When ZrTiN2 in P4/mmm (+1.5% strain applied along the [001] axis) is calculated with PET-MAD-S 1.6 (machine-learned potential), the E_strain is 3.384 meV per atom and the uniaxial normal stress (compression negative) is 6.617 GPa.
We ran PET-OMat-S (machine-learned potential) on Ti3Te4 in C2/m (biaxially strained by +1% in the (001) plane) and found that its E_strain is 1.413 meV per atom and its average in-plane normal stress (+ tensile, − compressive) is 0.901 GPa.
We ran PBE+D3(BJ) on TaWMo2Se8 in Pmm2 (+1% biaxial strain in the (010) plane) and found that its E_strain is 2.554 meV per atom and its average in-plane normal stress (+ tensile, − compressive) is 2.102 GPa.
We ran SevenNet-l3i5 (machine-learned potential) on Pb6SeTe5 in P-3m1 (+2% [11-20] uniaxial strain, lateral dimensions fixed) and found that its E_strain is 2.777 meV per atom and its uniaxial normal stress (compression negative) is 1.262 GPa.
When LaVO3 in R-3c (sheared by +1.5% between the [11-20] and [1-100] axes) is calculated with PBEsol (remark: doubtful: the cell may not be fully relaxed), the E_strain is 0.625 meV per atom and the shearing stress is 1.141 GPa.
We ran GFN1-xTB (tight binding) on Ge3Si in P6_3mc (sheared by +1.5% between the [0001] and [1-100] axes) and found that its E_strain is 0.510 meV per atom and its shearing stress is 0.458 GPa.
When FeIrMn2 in Fm-3m (+0.5% uniaxial strain along [001]) is calculated with SevenNet-l3i5 (machine-learned potential), the E_strain is 0.164 meV per atom and the uniaxial normal stress (compression negative) is 0.849 GPa.
We ran PET-OMat-S (machine-learned potential) on W3MoSi8 in P2/m (+2.4% strain applied along the [001] axis) and found that its E_strain is 9.044 meV per atom and its uniaxial normal stress (compression negative) is 8.712 GPa.
We ran PBE on Hg2ZnS2Se in P3m1 (-3% [1-100] uniaxial strain, lateral dimensions fixed) and found that its E_strain is 5.432 meV per atom and its uniaxial normal stress (compression negative) is -2.301 GPa.
When AlB2 in P6/mmm (biaxially strained by +1.5% in the (10-10) plane) is calculated with PET-OMAD-S (machine-learned potential), the E_strain is 5.445 meV per atom and the average in-plane normal stress (+ tensile, − compressive) is 6.482 GPa.
We ran PBE on GaAlNP in P3m1 (sheared by +3% between the [11-20] and [1-100] axes) and found that its E_strain is 2.403 meV per atom and its shearing stress is 1.798 GPa.
When Nb6CoCu in Pm-3 (+1.6% uniaxial strain along [001], other dimensions held) is calculated with SevenNet-l3i5 (machine-learned potential), the E_strain is 3.409 meV per atom and the uniaxial normal stress (compression negative) is 3.999 GPa.
We ran PBEsol on CaLa2TiO6 in P2_1/c (+0.75% strain applied along the [010] axis) and found that its E_strain is 0.296 meV per atom and its uniaxial normal stress (compression negative) is 1.096 GPa.
When Ga5AlN6 in P3m1 (biaxially strained by +2.4% in the (0001) plane) is calculated with MACE-MPA-0 (machine-learned potential), the E_strain is 15.88 meV per atom and the average in-plane normal stress (+ tensile, − compressive) is 8.891 GPa.
When Fe9PtPd2 in P4/mmm (biaxially strained by -0.5% in the (001) plane) is calculated with EAM (force field), the E_strain is 0.157 meV per atom and the average in-plane normal stress (+ tensile, − compressive) is -0.418 GPa.
When GaAl2F9 in P4/mmm (-1.5% strain applied along the [110] axis) is calculated with SevenNet-l3i5 (machine-learned potential), the E_strain is 1.301 meV per atom and the uniaxial normal stress (compression negative) is -2.191 GPa.
We ran CHGNet 0.3.0 (machine-learned potential) on FePt2Ni9 in P4/mmm (+1% biaxial strain in the (110) plane) and found that its E_strain is 1.714 meV per atom and its average in-plane normal stress (+ tensile, − compressive) is 2.260 GPa.
We ran SevenNet-l3i5 (machine-learned potential) on Pb2ZrNbO6 in P4/mmm (+1.5% strain applied along the [110] axis) and found that its E_strain is 1.364 meV per atom and its uniaxial normal stress (compression negative) is 2.028 GPa.
We ran PET-OMat-S (machine-learned potential) on Co4HfZrSi4 in P4/mmm (+3.6% [110] uniaxial strain, lateral dimensions fixed) and found that its E_strain is 16.32 meV per atom and its uniaxial normal stress (compression negative) is 10.17 GPa.
We ran PET-OMat-S+D3(BJ) (machine-learned potential) on NaTaN2 in R-3m ((0001) biaxial strain, ε∥ = +4.5%, ε⊥ = 0) and found that its E_strain is 68.71 meV per atom and its average in-plane normal stress (+ tensile, − compressive) is 18.83 GPa.
When a nanosheet of Nb3WS4Se4 (uniaxially strained in-plane by +3%, normal to a shortest lattice vector, remaining dimensions unchanged) is calculated with PET-OMat-S (machine-learned potential), the E_strain is 7.561 meV per atom and the uniaxial stress (tension positive) is 2.429 N/m.
We ran SevenNet-0 (machine-learned potential) on CrMoN2 in Pmm2 (biaxially strained by -1% in the (001) plane) and found that its E_strain is 3.345 meV per atom and its average in-plane normal stress (+ tensile, − compressive) is -5.678 GPa.
When InGa4Sb5 in R3m (biaxially strained by +2% in the (0001) plane) is calculated with PBEsol, the E_strain is 7.017 meV per atom and the average in-plane normal stress (+ tensile, − compressive) is 1.905 GPa.
We ran MACE-MPA-0 (machine-learned potential) on CoZnO2 in Cm (-3% biaxial strain in the (001) plane, other dimensions held) and found that its E_strain is 21.20 meV per atom and its average in-plane normal stress (+ tensile, − compressive) is -9.645 GPa.